crystal	symmetry	functional	bulk modulus B [GPa]
CaCoSi	P4/nmm, No. 129	r²SCAN+rVV10	47